Within r2SCAN meta-GGA, Pt$_{3}$PdGe$_{2}$Si$_{2}$ [Pm] (+0.8% strain applied along the [100] axis) is found to have a longest Pd–neighbour distance in the first coordination sphere of 2.951 angstrom and a mean ε$_{trans}$ of -0.260 %. Within DFT (PBE), PdPt$_{2}$Ni [Pmmm] (-2.4% strain applied along the [010] axis) is found to have a longest Pd–neighbour distance in the first coordination sphere of 2.806 angstrom and a mean ε$_{trans}$ of 1.005 %.